Calculations on Co on Ga's site in wurtzite GaN in P63mc (charge 0, spin 2, about Cs symmetry, nucleus: N with 1 Co at 1.94 Å and 3 Ga at 1.94 to 1.96 Å, 1.94 Å from the atom with the most spin) with r²SCAN on HSE06 geometries (remark: in a test radical the isotropic part was over 25% off the all-electron value) yield an isotropic ¹⁴N hyperfine coupling a of 8.17 MHz and an axial ¹⁴N hyperfine coupling b (A∥ = a + 2b) of 1.62 MHz.
With r²SCAN-D4/SMD//B3LYP-D4, we obtain for the process Cl₂ + GeH₂(SiH₃)₂ → SiH₃Cl + GeH₂Cl(SiH₃) in the aqueous phase (undissociated solutes at 1 mol L⁻¹ in pure water, no explicit solvent molecules) (remark: checked against only a few measurements) a Gibbs energy of reaction at 25 °C of -323.8 kJ/mol.
Calculations on an O atom (bonded to 1 In and 2 Ga; 2.84 Å from the defect) at interstitial H (charge -1; as H on metal; nearest metals Ga at 1.6 Å, Ga at 2.5 Å, In at 2.7 Å, Ga at 3.2 Å and Ga at 3.8 Å) in low-density a-InGaZnO₄ (ρ = 5.24 g/cm³) with r2SCAN (remark: not checked against measurements; a learned potential made the glass; usually not the lowest form at this charge; without the cell's charged background, about 0.2 eV higher per unit of positive charge; with the core hole its sign may differ) yield an initial-state O 1s binding-energy shift (relative to its element's mean in the defect-free film) of 0.41 eV and an initial-state O 1s binding-energy shift (relative to the same atom without the defect) of 0.01 eV.
With DD-r²SCAN, we obtain for a Se dopant on a N site (SeN) in beta-Si₃N₄ (ground-state configuration in each charge state) (remark: not checked against measurements) a relaxation volume (charge +1, Fermi level at the valence band top) of 11.4 Å³, a relaxation volume (charge +1, Fermi level at the conduction band bottom) of 13.7 Å³, a slope of the formation energy with tensile biaxial strain in the (001) plane (charge +1, Fermi level at the valence band top) of -283 meV/%, a slope of the formation energy with tensile strain under uniaxial stress along [100] (charge +1, Fermi level at the valence band top, minimum over orientations) of -206 meV/% and a slope of the formation energy with tensile strain under uniaxial stress along [100] (charge +1, Fermi level at the valence band top, maximum over orientations) of 11 meV/%.
Calculations on O₂ adsorbed on the (100) facet of RuAl with Al as the terminating layer with optB88-vdW//rev-vdW-DF2 (remark: the same calculation in rev-vdW-DF2 missed its lab check) yield an adsorption energy (negative if bound) of -3.60 eV and a formation energy (against H2O(g) and H2(g)) of 1.16 eV.
With r²SCAN ΔSCF on r²SCAN+rVV10 geometries, we obtain for a surface Al atom (bonded to 9 Al, and to O of the adsorbate; 0.3 Å above the adsorbate-free surface's top heavy atom) beside intact adsorbed EtOH on bare Al(111) surface (θ = 0.91 nm⁻²) (remark: its lab check passed, but had no case like this) a core-level Al 2p3/2 binding energy (from the Fermi level, calibrated to one measured line) of 73.21 eV, a core-level Al 2p3/2 binding-energy shift (relative to the substrate's own line) of 0.56 eV, an initial-state part of the Al 2p3/2 shift (relative to the substrate's own line) of 0.55 eV and a final-state (screening) part of the Al 2p3/2 shift (relative to the substrate's own line) of 0.01 eV.
Calculations on one Ne atom in amorphous organosilicate dielectric (SiCOH) with a CH₂ bridge fraction of 0.25 (model composition Si₃₂C₁₆O₄₈H₃₂) (most favorable site in one cell, center to nearest glass atom 2.75 Å before insertion, shortest contact after insertion 2.76 Å for Ne–H) with PBE0-D3(BJ) on r²SCAN+rVV10 geometries (remark: not checked against measurements; the glass is a bond-switching model) yield a solution energy (from the free gas, negative if bound) of -0.06 eV.
With HSE06 on r²SCAN geometries, we obtain for an O atom (bonded to 2 In, 1 Ga and 1 Zn; 2.81 Å from the defect) at an O vacancy holding one H (charge -1; as H on metal; the missing O was bonded to 3 In; nearest metals In at 1.7 Å, In at 2.1 Å, In at 2.3 Å, Ga at 3.0 Å and Zn at 3.1 Å) in amorphous InGaZnO_x (In/Ga/Zn molar ratio 4/2/3) (remark: such values missed their lab check; a learned potential made the glass; it may ionize in a larger cell; metals trap two of the electrons, and in HSE06 such forms are almost never as stable as charge +1) a quadrupole coupling C_Q of ¹⁷O of 2.81 MHz.
Calculations on a loss peak (mostly the Si-O stretch of O bonded to Hf and Si) in the infrared difference spectrum (after less before, reacting groups only, field normal to the surface, 20 cm-1 line width) of the step O-H* + O-Hf(NEtMe)3* → (O)2Hf(NEtMe)2* + HNEtMe (earlier: Hf(NEtMe)4 binds at O-H and loses NEtMe as HNEtMe) on amorphous SiO₂ with a surface OH density of 4.1 nm⁻² (lateral cell size 1.5 nm²) with r²SCAN+rVV10 (remark: not checked against measurements; one small patch, and a learned potential made the glass; the product may have lower forms) yield an infrared intensity lost (per cell, as that of one line of the same height) of 150 km/mol.
With scalar-relativistic r²SCAN, we obtain for an isolated pair of neutral H and Ir atoms (lowest electronic state found, positive if the Ir end is positive) a dipole moment (1.3 Å apart) of 1.11 D.
With r²SCAN-D4//ωB97X-D3(BJ), we obtain for the gas-phase DEA channel SiF(NH₂)₃ + e⁻ → SiF(NH₂)₂ + NH₂⁻ (remark: not checked against measurements) a thermochemical threshold energy at 0 K of 4.05 eV.
Calculations on Si on Hf's site next to interstitial N in monoclinic HfO2 in P21/c (charge +1, C1 symmetry, local vibrational mode: the 3rd highest of 4, mainly a stretch of O-Si) with HSE06 at r²SCAN's lattice (remark: its lab check passed, but had no case like this) yield a harmonic wavenumber of 897 cm-1.